Q: What does BEEF-vdW give for a (112̄0)-oriented AgAl₃Cu₄ surface (P3m1) (film thickness 6.8 Å)?
A: The mean density of states in a window of roughly ±0.2 eV centred on E_F is 0.340 states/eV per atom.

Task: estimate the TM result for GePdTi (P6₃mc).
Answer: mean density of states in a window of roughly ±0.2 eV centred on E_F 0.386 states/eV per atom

Task: estimate the mBEEF result for CaFeC (P4/nmm).
Answer: mean density of states in a window of roughly ±0.2 eV centred on E_F 0.529 states/eV per atom

Task: estimate the r²SCAN+rVV10 result for AlB2-type hafnium diboride (P6/mmm).
Answer: mean density of states in a window of roughly ±0.2 eV centred on E_F 0.099 states/eV per atom

Q: What does HSE06 give for the (010) surface of HfTa2C2 (Immm) (4.3 Å film)?
A: The mean density of states in a window of roughly ±0.2 eV centred on E_F is 0.451 states/eV per atom.

Q: What does PBEsol give for a (112̄0) thin film of gadolinium diboride (ca. 8 Å thick)?
A: The mean density of states in a window of roughly ±0.2 eV centred on E_F is 0.465 states/eV per atom, the spin polarization near E_F is -25.97 % and the largest local spin magnetic moment μ_spin is 6.977 μB.

Task: estimate the PBEsol result for a (100) film of Fe7Ni3 (about 13 Å thick ({110} on the underlying cubic axes), with Ru for the outermost Fe).
Answer: mean density of states in a window of roughly ±0.2 eV centred on E_F 1.394 states/eV per atom, spin polarization near E_F -2.38 % and largest local spin magnetic moment μ_spin 2.370 μB

Task: estimate the r²SCAN+rVV10 result for a (100)-oriented AsS₂Y₃ surface (Immm) (film thickness 3.9 Å).
Answer: mean density of states in a window of roughly ±0.2 eV centred on E_F 0.857 states/eV per atom

Q: What does r2SCAN give for a (112̄0)-oriented GaSc₃Zn₂ surface (P3̄m1) (film thickness 4.7 Å)?
A: The mean density of states in a window of roughly ±0.2 eV centred on E_F is 1.205 states/eV per atom.

Task: estimate the HSE06 result for a (110)-oriented CoIrSc₂ surface (Fm3̄m) (film thickness 8.9 Å).
Answer: mean density of states in a window of roughly ±0.2 eV centred on E_F 0.390 states/eV per atom, spin polarization near E_F 10.72 % and largest local spin magnetic moment μ_spin 1.735 μB

Q: What does HSE06 give for a (001)-oriented LaSn surface (Cmcm) (film thickness 6.6 Å)?
A: The mean density of states in a window of roughly ±0.2 eV centred on E_F is 0.977 states/eV per atom.

Q: What does PBEsol give for a (110)-oriented CuDy₂Ga surface (P4/mmm) (film thickness 4.9 Å) (remark: not the ground state)?
A: The mean density of states in a window of roughly ±0.2 eV centred on E_F is 4.265 states/eV per atom and the spin polarization near E_F is -70.03 %.

Q: What does HSE06 give for the (11-20) surface of VTi3C3N (R3m) (4.5 Å film)?
A: The mean density of states in a window of roughly ±0.2 eV centred on E_F is 0.249 states/eV per atom.

Q: What does r2SCAN give for AgLa₃Mg₂ (P4/mmm)?
A: The mean density of states in a window of roughly ±0.2 eV centred on E_F is 0.962 states/eV per atom.

Task: estimate the vdW-DF2 result for a (010)-oriented AlPtY surface (Pnma) (film thickness 8.7 Å).
Answer: mean density of states in a window of roughly ±0.2 eV centred on E_F 0.641 states/eV per atom

Task: estimate the r2SCAN result for the (001) surface of Ti4O5 (I4/m) (6.2 Å film).
Answer: mean density of states in a window of roughly ±0.2 eV centred on E_F 0.547 states/eV per atom

Q: What does WC give for a (001) film of Au6Ag5In (about 12 Å thick ({110} on the underlying tetragonal axes), with Pd for the outermost Au)?
A: The mean density of states in a window of roughly ±0.2 eV centred on E_F is 0.301 states/eV per atom.

Task: estimate the r2SCAN result for a (110)-oriented AlCuGe surface (F4̄3m) (film thickness 10.1 Å).
Answer: mean density of states in a window of roughly ±0.2 eV centred on E_F 0.328 states/eV per atom

Q: What does r2SCAN give for the (110) surface of Ca8Ga2Si (C2/m) (9.9 Å film)?
A: The mean density of states in a window of roughly ±0.2 eV centred on E_F is 0.629 states/eV per atom.

Q: What does LDA give for a (110)-oriented AlV₃ surface (P4/mmm) (film thickness 6.5 Å)?
A: The mean density of states in a window of roughly ±0.2 eV centred on E_F is 1.231 states/eV per atom.

Q: What does optB88-vdW give for Y2PdGe (P21/m)?
A: The mean density of states in a window of roughly ±0.2 eV centred on E_F is 0.402 states/eV per atom.

Task: estimate the PBEsol result for the (11-20) surface of PdNi5 (P-6m2) (3.8 Å film).
Answer: mean density of states in a window of roughly ±0.2 eV centred on E_F 1.532 states/eV per atom, spin polarization near E_F -74.74 % and largest local spin magnetic moment μ_spin 0.876 μB

Task: estimate the r2SCAN result for a (101̄0)-oriented B₆CrHf₂ surface (P6/mmm) (film thickness 9.2 Å).
Answer: mean density of states in a window of roughly ±0.2 eV centred on E_F 0.328 states/eV per atom, spin polarization near E_F -1.52 % and largest local spin magnetic moment μ_spin 1.920 μB

Task: estimate the r2SCAN result for a (110)-oriented ordered Hf₀.₈Zr₀.₂Co surface (P4/mmm) (film thickness 8.8 Å) (remark: doubtful).
Answer: mean density of states in a window of roughly ±0.2 eV centred on E_F 0.628 states/eV per atom and largest local spin magnetic moment μ_spin 1.402 μB

Task: estimate the LDA result for AgAl₆Cu₂Ni (P3m1).
Answer: mean density of states in a window of roughly ±0.2 eV centred on E_F 0.286 states/eV per atom

Task: estimate the r2SCAN result for a (110)-oriented CrMoV₂ surface (P4/mmm) (film thickness 8.4 Å).
Answer: mean density of states in a window of roughly ±0.2 eV centred on E_F 0.987 states/eV per atom

Q: What does HSE06 give for a (110)-oriented AlAuTi surface (I4mm) (film thickness 4.1 Å)?
A: The mean density of states in a window of roughly ±0.2 eV centred on E_F is 0.979 states/eV per atom.

Task: estimate the r2SCAN result for a (100)-oriented GaNb₆Pt surface (I4/mmm) (film thickness 9.5 Å) (remark: doubtful).
Answer: mean density of states in a window of roughly ±0.2 eV centred on E_F 1.063 states/eV per atom

Q: What does optB88-vdW give for a (001) thin film of Al₄NiSc₂Si₂ (film thickness ~9 Å, plane indexed on the ordered lattice, Mg replacing the outermost Sc atoms) (remark: doubtful)?
A: The mean density of states in a window of roughly ±0.2 eV centred on E_F is 0.268 states/eV per atom.

Task: estimate the HSE06 result for a (100)-oriented Pt₈Ti surface (I4/mmm) (film thickness 12.4 Å) (remark: doubtful).
Answer: mean density of states in a window of roughly ±0.2 eV centred on E_F 0.776 states/eV per atom

Task: estimate the WC result for the (100) surface of Ba2GaAsP (Pmmn) (4.3 Å film).
Answer: mean density of states in a window of roughly ±0.2 eV centred on E_F 0.848 states/eV per atom

Task: estimate the r2SCAN result for a (100)-oriented Co₃Cu₃Ni surface (I4mm) (film thickness 6.2 Å).
Answer: mean density of states in a window of roughly ±0.2 eV centred on E_F 0.640 states/eV per atom, spin polarization near E_F -51.88 % and largest local spin magnetic moment μ_spin 2.109 μB